Computed values

amorphous InGaZnO$_{4}$ slab bearing 6.9 OH per square nanometer of surface, band of the O-H stretch of OH bonded to Ga (one mode per cell) at the reacting site before the step O-GaMe2* + H2O → O-GaMe(OH)* + CH4 (earlier: GaMe3 binds at O-H and loses Me as CH4), 1.2 nm² cell by DFT-PBEsol (remark: such values missed their lab check in r2SCAN+rVV10; one small patch, and a learned potential made the glass; noisy force constants) => harmonic wavenumber 3722 cm^-1
zinc-blende SiGe (F-43m), B on Ge's site next to P on Ge's site, an ordered alloy, charge 0, Cs symmetry, local vibrational mode: the 2nd highest of 10 by RPBE at r²SCAN's lattice => harmonic mode frequency ω (64-site supercell, Brillouin zone sampled at one point) 610 cm^-1
clean Ru(0001), band of the symmetric C-H stretch of CH3 bonded to O (one mode per cell) at the reacting site before the step OMe* → H2C=O* + H* (earlier: OMe is adsorbed alone), 1.0 nm² cell by r²SCAN+rVV10 (remark: such values missed their lab check in r2SCAN+rVV10) => harmonic wavenumber 3000 cm^-1, anharmonic frequency (Morse estimate) 2869 cm^-1, harmonic wavenumber with deuterium substituted for hydrogen 2144 cm^-1
α-cristobalite SiO$_{2}$(101) with a single-silanol density of 4.9 nm⁻², band of the bend of OH bonded to Si (mixed with the Si-O stretch of OH bonded to Si; motion of the slab's own bonds; the 3rd highest in wavenumber of 3 such; one mode per cell) at the reacting site before the step B-O-H* + HfCl4 → B-O-HfCl3* + HCl (earlier: BCl3 binds at O-H and loses Cl as HCl, then H2O replaces the grafted group's Cl with OH, releasing HCl (twice)), 1.6 nm² cell by r²SCAN+rVV10 (remark: such values missed their lab check in r2SCAN+rVV10) => harmonic wavenumber 884 cm^-1
wurtzite GaN (P63mc), Fe on Ga's site next to interstitial N, charge 0, Cs symmetry, local vibrational mode: the 2nd highest of 4, mainly a stretch of Fe-N by HSE06 at r²SCAN's lattice => harmonic wavenumber 837 cm^-1
clean W(110), band of the antisymmetric W-C stretch of C bonded to O, Ru and three W (one mode per cell) at the reacting site after the step Ru(dmbd)(CO)3 → Ru(dmbd)(CO)2* + CO* (dmbd = 2,3-dimethylbutadiene), 1.1 nm² cell by DFT-PBEsol (remark: such values missed their lab check in r2SCAN+rVV10; the product may have lower forms) => harmonic wavenumber 466 cm^-1
bare Ir(111), band of the rock of CH3 bonded to Si (the 3rd highest in wavenumber of 3 such; one mode per cell) at the reacting site before the step SiMe3* → SiMe2* + Me* (earlier: SiMe3(NMe2) dissociates at its bond to NMe2), 1.0 nm² cell by r²SCAN+rVV10 (remark: such values missed their lab check in r2SCAN+rVV10) => harmonic wavenumber 663 cm^-1, harmonic wavenumber with deuterium substituted for hydrogen 499 cm^-1
bare Mo(110), band of the rock of CH3 bonded to Si (mixed with the rock of CH3 bonded to Mo and Si; the higher in wavenumber of 2 such; one mode per cell) at the reacting site after the step SiHMe3 → SiMe3* + H*, 1.1 nm² cell by DFT-PBEsol (remark: such values missed their lab check in r2SCAN+rVV10; the product may have lower forms) => harmonic wavenumber 791 cm^-1
HfSiO4 (I41/amd), B on Si's site next to Ti on Hf's site, charge -1, C2v symmetry, local vibrational mode: the 3rd highest of 4, in a phonon gap by RPBE at r²SCAN's lattice (remark: its lab check passed, but had no case like this) => harmonic wavenumber 786 cm^-1
CaF2 (Fm-3m), Na on Ca's site next to O on F's site, charge +2, Cs symmetry, local vibrational mode: the 2nd highest of 2 by RPBE at r²SCAN's lattice (remark: the structure may be metastable in r2SCAN; the structure changed as it relaxed) => harmonic mode frequency ω (72-site supercell, Brillouin zone sampled at one point) 554 cm^-1
bixbyite diindium trioxide, silicon-oxygen pair (Si$_{\mathrm{In}}$–O$_{\mathrm{i}}$), charge +2, C1 symmetry, local vibrational mode: the highest of 5, mainly a stretch of O-O by PBEsol at r²SCAN's lattice (remark: its lab check passed, but had no case like this) => harmonic wavenumber 967 cm^-1
Ge(100)-(2×1)-H phase with all dimers doubly occupied as H–Ge–Ge–H, band of the Ge-Si stretch of Si bonded to three C and Ge (one mode per cell) at the reacting site after the step Ge-H* + SiMe3(NMe2) → Ge-SiMe3* + HNMe2, 1.3 nm² cell by r²SCAN+rVV10 (remark: the product may have lower forms) => harmonic wavenumber 344 cm^-1, harmonic wavenumber with deuterium substituted for hydrogen 323 cm^-1
aminated monoclinic HfO$_{2}$(001) with 3.8 bridging NH$_{2}$ and 3.8 bridging OH per nm², band of the wag of NH2 bonded to two Hf (2 modes per cell) at the reacting site after the step N-H* + HfCl4 → N-HfCl3* + HCl, 1.1 nm² cell by r²SCAN+rVV10 (remark: such values missed their lab check in r2SCAN+rVV10; the product may have lower forms) => ω$_{harm}$ (intensity-weighted mean) 798 cm^-1, harmonic wavenumber with deuterium substituted for hydrogen 610 cm^-1
AlN(10$\bar{1}$0) fully covered with Al–OH and N–H groups (one adsorbate per top-layer Al or N), band of the bend of OH bonded to Al and Hf (the higher in wavenumber of 2 such; one mode per cell) at the reacting site after the step O-H* + Hf(NMe2)4 → O-Hf(NMe2)3* + HNMe2, 0.9 nm² cell by DFT-PBEsol (remark: the product may have lower forms) => harmonic wavenumber 1030 cm^-1
BN (F-43m), interstitial B, charge 0, C2v symmetry, local vibrational mode: the 3rd highest of 3 by HSE06 at r²SCAN's lattice (remark: may lie within the host's longitudinal optical band) => harmonic wavenumber 1359 cm^-1
β-Si$_{3}$N$_{4}$(0001) with 6.0 OH/nm² and 6.0 NH/nm², band of the rock of CH3 bonded to N (the 3rd highest in wavenumber of 3 such; 6 modes per cell) at the reacting site after the step O-H* + Hf(NMe2)4 → O-Hf(NMe2)3* + HNMe2, 1.5 nm² cell by DFT-PBEsol (remark: such values missed their lab check in r2SCAN+rVV10; the product may have lower forms) => ω$_{harm}$ (intensity-weighted mean) 1037 cm^-1